First-principles data

Calculations on intermetallic Mg3Au13 [P4mm] with DFT (r2SCAN) yield an average Mg Bader charge of 1.65 e and an average Au Bader charge of -0.38 e.